Calculated properties

crystal & space group & case & theory & result \\
\hline
zinc blende MgS & - & gap: HSE06 & the Bethe-Salpeter equation (on r2SCAN's bands) & Bethe-Salpeter binding energy E$_b$ of the first singlet exciton 0.284 eV; first bright exciton energy above S$_1$ 0.000 meV; energy of the first non-dark singlet exciton relative to the lowest singlet 0.000 meV; total oscillator strength of the first bright excitonic transition 4.59 per nm³; lowest bright exciton oscillator strength for optimally polarised light 4.6 per nm³; exciton singlet–triplet splitting 35.9 meV \\
wurtz-stannite Li$_2$CdGeO$_4$ & - & - & the Bethe-Salpeter equation (on r2SCAN's bands) & Bethe-Salpeter binding energy E$_b$ of the first singlet exciton 0.466 eV; first bright exciton energy above S$_1$ 0.000 meV; energy of the first non-dark singlet exciton relative to the lowest singlet 0.000 meV; total oscillator strength of the first bright excitonic transition 0.83 per nm³; lowest bright exciton oscillator strength for optimally polarised light 2.5 per nm³ \\
CdNi$_7$C$_{32}$O$_{32}$ & R3, No. 146 & gap: G0W0 & the Bethe-Salpeter equation (on r2SCAN's bands) & Bethe-Salpeter binding energy E$_b$ of the first singlet exciton 1.881 eV; first bright exciton energy above S$_1$ 736 meV; energy of the first non-dark singlet exciton relative to the lowest singlet 0.000 meV; total oscillator strength of the first bright excitonic transition 0.33 per nm³; lowest bright exciton oscillator strength for optimally polarised light 0.5 per nm³; exciton singlet–triplet splitting 901.1 meV \\
TeF4 & P212121 & gap: HSE06 & the Bethe-Salpeter equation (on r2SCAN's bands) & Bethe-Salpeter binding energy E$_b$ of the first singlet exciton 1.599 eV; first bright exciton energy above S$_1$ 0.000 meV; energy of the first non-dark singlet exciton relative to the lowest singlet 0.000 meV; total oscillator strength of the first bright excitonic transition 3.45 per nm³; lowest bright exciton oscillator strength for optimally polarised light 10.3 per nm³; exciton singlet–triplet splitting 1050.1 meV \\